Simulation summary

| compound | symmetry | system | functional | remark | result |
|---|---|---|---|---|---|
| hexagonal Hf4C2AsTe | No. 187 | - | PBEsol | - | compression modulus 169 GPa |
| monoclinic CsK2TlCl4 | No. 10 | +1.6% equibiaxial strain in (001) | r²SCAN+SOC | - | calculated electronic band gap 4.2 eV |
| AgMg2GaSe4 | I-42m | - | r2SCAN | - | Hill-averaged shear modulus GH 17.59 GPa; VRH-averaged elastic modulus E 47.54 GPa; C11 69.45 GPa; C12 46.97 GPa; C13 46.18 GPa |
| monoclinic YScAl2N4 | No. 10 | - | PET-MAD-S 1.6 (machine-learned potential) | - | ΔHf -1.6 eV/atom |
| HfPt2Au | I4/mmm | - | HSE06 | - | C13 174.0 GPa; C33 335.8 GPa; C44 114.1 GPa; Poisson's ratio (Hill) 0.313; polycrystalline longitudinal elastic wave velocity vl 4.251 km/s; polycrystalline transverse sound velocity 2.218 km/s |
| Mg2ZnO3 | P-3m1 | - | r2SCAN | - | calculated direct band gap 3.981 eV |
| trigonal Rh2Al2Sn | No. 164 | - | HSE06 | without LO-TO splitting | highest phonon wavenumber at q = 0 (without LO–TO splitting) 334 1/cm |
| NiGaAl | F-43m | - | PBEsol | - | electronic density of states near the Fermi level (within about 0.2 eV) 0.417 states/eV per atom; average electron speed at the Fermi level 9.305 10⁵ m/s; Hill-averaged shear modulus GH 49.03 GPa; VRH-averaged elastic modulus E 129.8 GPa; C11 183.5 GPa; C12 92.47 GPa |